1. Ge6TeSe5 (Cm): GGA-PBEsol a-axis length 7.028 Å, lattice parameter b 11.88 Å, cell parameter along the c axis 6.856 Å, theoretical density 5.882 g/cc, mean nearest-neighbour (NN) spacing 2.672 Å, angle between the a and c axes of the conventional cell 109.0 deg
2. rhombohedral SnGe3Se3Te (R3m): HSE06 a-axis length 4.059 Å, cell parameter along the c axis 42.91 Å, theoretical density 5.703 g/cc, mean nearest-neighbour (NN) spacing 2.734 Å, minimum atomic pair distance r_min 2.673 Å
3. cubic K2HfTeO6 (Fm-3m), niobium incorporated on the hafnium sublattice, sublattice concentration 1/4: r²SCAN a-axis length 8.028 Å, average distance from the impurity site to the 6 nearest atoms 2.001 Å, change in cell volume per atom 0.748 %
4. orthorhombic AlBN2 (C222), oxygen incorporated on the nitrogen sublattice (next to 4 B), +3% equibiaxial strain in (110) ∥ cubic {100}, replacing 1 in every 16: GGA-PBEsol a-axis length 3.867 Å, lattice parameter b 4.068 Å, cell parameter along the c axis 8.470 Å, average distance from the impurity site to the 4 nearest atoms 1.867 Å, change in cell volume per atom 0.625 %